| Formula | Symmetry | Case | Functional | Remark | Result |
|---|---|---|---|---|---|
| surface reaction CCHCHC(C)C_ads → CCHCHCC_ads + C_ads over Ru(0001) | - | - | rev-vdW-DF2 | not checked against measurements | reaction energy (each species adsorbed separately) -0.21 eV |
| (0001) surface of LaF3 | - | ligand transfer F* + TiCl4 → Cl* + TiFCl3, which hands Cl to a top La atom (originally bonded to 9 F), 1.33 nm² surface cell | RPBE//r²SCAN+rVV10 | r2SCAN+rVV10 missed its lab check on barriers; a higher saddle may lie on the way; other bonds change too; the saddle may be that of another motion | activation barrier (from the adsorbed state) 0.34 eV; transition-state energy (relative to the separated reactants) 0.54 eV; reverse barrier (from the adsorbed products) 0.49 eV; overall barrier (largest rise from any state to a later one, desorption included) 0.54 eV |
| pristine aluminum (111) substrate | - | Mo atom (in Cl4Mo; bonded to 4 Cl, and to 4 Al of the surface) of the adsorbed product of the step MoCl5 → MoCl4* + Cl*, at a coverage of 0.91/nm² | r²SCAN on r²SCAN+rVV10 geometries | the product may have lower forms | Bader charge of Mo (ground state) 0.10 e; Bader charge of Mo (with the core hole, counting its charge) -0.07 e; local spin moment of Mo (ground state) 1.40 μB; local spin moment of Mo (with the core hole) 1.31 μB; adsorbate's gain of Bader electrons with the core hole (which overstates the charge transfer) 1.02 |
| C2H5* dissociation to CH3* + CH2* on RuAl(100)-Al | - | - | harmonic transition-state theory on rev-vdW-DF2 | this method missed its lab check on barriers | log10 of the forward rate constant in s⁻¹ (200 °C) -10.3; log10 of the forward rate constant in s⁻¹ (300 °C) -6.1; log10 of the forward rate constant in s⁻¹ (400 °C) -3.2; log10 of the backward rate constant in s⁻¹ (300 °C, per site at unit coverages) -3.6 |
| β-Ga2O3 | C2/m | N on O's site, on the 4i site with 3 Ga neighbours at a mean 1.87 Å | r²SCAN with HSE06 band edges | this method missed its lab check on levels | zero phonon line (hole capture at charge -1) 3.03 eV; relaxation energy (hole capture at charge -1) 1.01 eV; mean phonon energy (hole capture at charge -1) 57 meV; lower bound on the Huang Rhys factor (hole capture at charge -1) 17.7; classical barrier to nonradiative capture (hole capture at charge -1) 1.02 eV; emission width at 300 K (hole capture at charge -1) 0.63 eV |
| reaction Ni(CH2CHCH2)(Cp)* + H* → Ni(Cp)* + CH3CHCH2* on Ni-terminated δ-Ni2Si(100) (axes b < a < c) | - | - | RPBE//rev-vdW-DF2 | only an estimate, as no saddle converged | activation barrier from the separately adsorbed reactants 0.72 eV |
| bare Ni(100) following hydrogen adsorption, 25.0 × 10¹⁴ cm⁻² H added | - | 0.96 nm² surface cell | r²SCAN+rVV10 | a rebuilt layer, which a real surface needn't reach; from a provisional projection; its electronic state is in doubt | mean ICOHP of the intact back bonds to Ni before the modification (surface Ni bonded to 3 H of the added atoms) -1.06 eV; mean ICOHP of the intact back bonds to Ni after the modification (surface Ni bonded to 3 H of the added atoms) -0.81 eV |
| amorphous SiBCN with 8% H (modelled as Si28B24N54C8H10) | - | reaction B-C + H2 → B-H + H-C of one molecule with one B-C bond, at one 1.57 Å bond picked as typical, with the attacked B bonded to 2 N and 1 C, and the leaving C to 2 B and 2 Si at angles of 108°, 113° and 114° to the bond, before the molecule comes | r²SCAN+rVV10 | the glass is a bond-switching model | Bader charge of the attacked B 2.14 e; Bader charge of the leaving C -2.72 e |